We ran r2SCAN on monoclinic K3SnF7 (No. 8) and found that its mean Bader charge (K) is 0.90 e, its mean Bader charge (Sn) is 2.83 e and its mean Bader charge (F) is -0.79 e.